Crystal; Space group; Case; Theory; Remark; Result
Ag2 Au1 Ca3 Pt3 Sr3; #5; biaxially strained by +2.4% in the (100) plane, cell otherwise fixed; PET-OMat-S (machine-learned potential); -; "E_strain 9.599 meV per atom; average in-plane stress (σ_xx + σ_yy)/2 (tensile > 0) 2.248 GPa"
antifluorite Mg2C; -; +1.5% biaxial strain parallel to (110); r2SCAN+D4; without LO-TO splitting; highest phonon wavenumber at q = 0 (without LO–TO splitting) 421 cm^-1
stannite Cu2ZnSiTe4; -; uniaxial [110] strain of +0.75%; r2SCAN; -; average lateral strain -0.210 %
Mg5 S2 Te4 Zn1; #156; biaxially strained by +2.4% in the (0001) plane, cell otherwise fixed; PBEsol; -; calculated minimum vertical band gap 1.545 eV
ordered Cs1.25K0.75S0.5Se0.5; #8; uniaxial [100] strain of -2.4%; r2SCAN; -; calculated minimum vertical band gap 2.405 eV
Br3 H2 I1 Sc2; #156; -; r2SCAN+D3(BJ); -; formation energy from the elements -1.58 eV per atom
Mg1 Sr5; #123; -; PBEsol; without LO-TO splitting; highest phonon wavenumber at q = 0 (without LO–TO splitting) 167 cm^-1
V2Al3; C2/m; -1% uniaxial strain along [001]; HSE06; -; lowest Γ-point phonon frequency excluding acoustic modes (imaginary reported as negative) 195.9 cm^-1